First-principles data

Within r²SCAN, a Si dangling bond (backed by three O) with added NH2 near the interface of SiO2 on Si0.5Ge0.5(001) strained to Si (3.2 Å from interface 2 on the amorphous SiO2 side) (remark: one site in one model; its depth differs with its charge; this method missed its lab check) is found to have a N–H interatomic distance, q = 0 of 1.008 angstrom, a harmonic ν(N-H) at charge state 0 of 3602 cm-1, an anharmonic N-H stretch wavenumber, charge state 0 of 3456 cm-1, a harmonic N–D stretching frequency, charge state 0 of 2632 cm-1 and a N-D local vibrational mode (LVM) frequency with anharmonic correction, charge state 0 of 2554 cm-1.